DFT results

At the PBEsol on r2SCAN geometries level, an extra Ni atom in phosphosilicate glass with one P to eight Si (charge 0, mean over cells) (remark: not checked against measurements; the glass is a bond-switching model; an electronic state is unsure) shows a barrier to migrate 10 Å from its lowest site of 1.91 eV.
At the r2SCAN+rVV10 on r2SCAN geometries level, Ca_i in Si-rich a-SiN:H with 13 at.% H (q = 0, mean over supercells) (remark: not checked against measurements; the glass is a bond-switching model; charge or spin leaves the guest in some cells; a lower path may be missing) shows a barrier to migrate 10 Å from its lowest site of 2.41 eV.
At the r²SCAN level, an additional lanthanum atom in the amorphous Ga2O3 matrix (q = +3, mean over supercells) (remark: not checked against measurements; a learned potential made the glass) shows a barrier to migrate 10 Å from its lowest site of 3.70 eV.
According to r²SCAN, one W interstitial in phosphorus-doped silica glass with one P per eight Si (q = 0, mean over supercells) (remark: not checked against measurements; the glass is a bond-switching model; a lower path may be missing; an electronic state is unsure) has a barrier to migrate 10 Å from its lowest site of 4.81 eV.
At the PBEsol on r2SCAN geometries level, an interstitial Au in fluorinated silica glass (SiOF) containing 7% F (q = 0, mean over supercells) (remark: not checked against measurements; the glass is a bond-switching model) shows a barrier to migrate 10 Å from its lowest site of 0.55 eV.
According to r²SCAN, an extra Al atom in amorphous As2Se3 (charge +1, mean over cells) (remark: this method missed its lab check; a learned potential made the glass; the guest binds to a flaw of the glass in some cells) has a barrier to migrate 10 Å from its lowest site of 1.83 eV.
According to r²SCAN, an extra Ir atom in amorphous Ta2O5 (charge 0, mean over cells) (remark: not checked against measurements; a learned potential made the glass) has a barrier to migrate 10 Å from its lowest site of 1.50 eV.
At the r2SCAN+rVV10 on r2SCAN geometries level, an extra Ni atom in amorphous HfAl2O5 (charge 0, mean over cells) (remark: not checked against measurements; a learned potential made the glass) shows a barrier to migrate 10 Å from its lowest site of 2.00 eV.
According to PBEsol on r2SCAN geometries, an additional gallium atom in the amorphous Ga2O3 matrix (q = +3, mean over supercells) (remark: not checked against measurements; a learned potential made the glass; a lower path may be missing) has a barrier to migrate 10 Å from its lowest site of 3.07 eV.
At the PBEsol on r2SCAN geometries level, interstitial Ru in amorphous SiBCN containing 8% H (q = +1, mean over supercells) (remark: not checked against measurements; the glass is a bond-switching model; the guest binds to a flaw of the glass in some cells; a lower path may be missing; charge or spin leaves the guest in some cells; an electronic state is unsure) shows a barrier to migrate 10 Å from its lowest site of 2.92 eV.
According to r²SCAN, a-SiOₓ, x = 1.5, with a single Ti interstitial (q = +1, mean over supercells) (remark: not checked against measurements; the glass is a bond-switching model; charge or spin leaves the guest in some cells; an electronic state is unsure) has a barrier to migrate 10 Å from its lowest site of 1.47 eV.
According to PBEsol on r2SCAN geometries, a single Ni interstitial in H-free a-SiOC containing 9% C (q = +1, mean over supercells) (remark: not checked against measurements; the glass is a bond-switching model) has a barrier to migrate 10 Å from its lowest site of 1.17 eV.
According to HSE06 on r2SCAN geometries, an extra Al atom in amorphous Hf2Si2O5N2 (charge +1, mean over cells) (remark: not checked against measurements; a learned potential made the glass; a lower path may be missing; charge or spin leaves the guest in some cells) has a barrier to migrate 10 Å from its lowest site of 3.72 eV.
According to r2SCAN+rVV10 on r2SCAN geometries, an additional iridium atom in the amorphous La2Hf2O7 matrix (q = 0, mean over supercells) (remark: not checked against measurements; a learned potential made the glass) has a barrier to migrate 10 Å from its lowest site of 2.15 eV.
According to PBEsol on r2SCAN geometries, a single Rh impurity atom in amorphous BN with sp² bonding (q = +1, mean over supercells) (remark: not checked against measurements; the glass is a bond-switching model; the guest binds to a flaw of the glass in some cells; a saddle is unconfirmed) has a barrier to migrate 10 Å from its lowest site of 2.52 eV.
According to HSE06 on r2SCAN geometries, an extra Ir atom in amorphous SiOₓ with x = 1.75 (charge 0, mean over cells) (remark: not checked against measurements; the glass is a bond-switching model) has a barrier to migrate 10 Å from its lowest site of 3.28 eV.
According to r2SCAN+rVV10 on r2SCAN geometries, an additional ruthenium atom in the amorphous Y2O3 matrix (q = +2, mean over supercells) (remark: not checked against measurements; a learned potential made the glass; may be too low, as a lower state was found; a lower path may be missing) has a barrier to migrate 10 Å from its lowest site of 3.61 eV.
According to r2SCAN+rVV10 on r2SCAN geometries, a surplus Mg atom in BPSG with three B and two P atoms per 14 Si atoms (q = 0, mean over supercells) (remark: not checked against measurements; the glass is a bond-switching model; a lower path may be missing) has a barrier to migrate 10 Å from its lowest site of 2.43 eV.
At the HSE06 on r2SCAN geometries level, an interstitial Mo atom in low-density a-SiO2 (q = 0, mean over supercells) (remark: not checked against measurements; the glass is a bond-switching model; an electronic state is unsure) shows a barrier to migrate 10 Å from its lowest site of 2.10 eV.
According to r2SCAN+rVV10 on r2SCAN geometries, an additional nickel atom in the amorphous AlN matrix (q = 0, mean over supercells) (remark: not checked against measurements; a learned potential made the glass; a lower path may be missing) has a barrier to migrate 10 Å from its lowest site of 2.72 eV.
According to HSE06 on r2SCAN geometries, an interstitial Ir atom in organosilicate glass (SiCOH) with 25% CH2 bridges (q = +1, mean over supercells) (remark: not checked against measurements; the glass is a bond-switching model; a saddle is unconfirmed; a lower path may be missing) has a barrier to migrate 10 Å from its lowest site of 3.87 eV.
According to HSE06 on r2SCAN geometries, an additional ruthenium atom in the amorphous Y2Si2O7 matrix (q = +2, mean over supercells) (remark: not checked against measurements; a learned potential made the glass; a lower path may be missing) has a barrier to migrate 10 Å from its lowest site of 2.85 eV.
At the r²SCAN level, an additional ruthenium atom in the amorphous La2Hf2O7 matrix (q = +1, mean over supercells) (remark: not checked against measurements; a learned potential made the glass; a lower path may be missing) shows a barrier to migrate 10 Å from its lowest site of 2.23 eV.
According to PBEsol on r2SCAN geometries, an extra Ir atom in amorphous GeO2 (charge 0, mean over cells) (remark: not checked against measurements; a learned potential made the glass) has a barrier to migrate 10 Å from its lowest site of 2.85 eV.
At the r²SCAN level, an extra Ir atom in amorphous MgSiO3 (charge 0, mean over cells) (remark: not checked against measurements; a learned potential made the glass) shows a barrier to migrate 10 Å from its lowest site of 2.36 eV.
At the HSE06 on r2SCAN geometries level, W interstitial in hydrogenated amorphous silicon carbonitride (a-SiCN:H, 21 at.% H) (q = 0, mean over supercells) (remark: not checked against measurements; the glass is a bond-switching model; the guest binds to a flaw of the glass in some cells; a lower path may be missing; the glass settles at the lowest site, which raises the barrier) shows a barrier to migrate 10 Å from its lowest site of 5.43 eV.
At the HSE06 on r2SCAN geometries level, an additional lithium atom in the amorphous TiSi2O6 matrix (q = +1, mean over supercells) (remark: not checked against measurements; a learned potential made the glass) shows a barrier to migrate 10 Å from its lowest site of 0.82 eV.
According to DD-PBE0 on r2SCAN geometries, one La interstitial in phosphorus-doped silica glass with one P per eight Si (q = +1, mean over supercells) (remark: not checked against measurements; the glass is a bond-switching model; a lower path may be missing) has a barrier to migrate 10 Å from its lowest site of 2.70 eV.
According to r2SCAN+rVV10 on r2SCAN geometries, an additional rhodium atom in the amorphous MgSiO3 matrix (q = 0, mean over supercells) (remark: not checked against measurements; a learned potential made the glass) has a barrier to migrate 10 Å from its lowest site of 1.82 eV.
At the DD-PBE0 on r2SCAN geometries level, an extra Ir atom in hydrogenated amorphous silicon carbonitride (SiCN:H) with 21% H (charge +1, mean over cells) (remark: not checked against measurements; the glass is a bond-switching model; a saddle is unconfirmed; the guest binds to a flaw of the glass in some cells; a lower path may be missing) shows a barrier to migrate 10 Å from its lowest site of 5.97 eV.
According to DD-PBE0 on r2SCAN geometries, an additional magnesium atom in the amorphous Nb2O5 matrix (q = +2, mean over supercells) (remark: not checked against measurements; a learned potential made the glass) has a barrier to migrate 10 Å from its lowest site of 1.53 eV.
According to r²SCAN, an additional silver atom in the amorphous In2O3 matrix (q = +1, mean over supercells) (remark: not checked against measurements; a learned potential made the glass; a lower path may be missing) has a barrier to migrate 10 Å from its lowest site of 1.76 eV.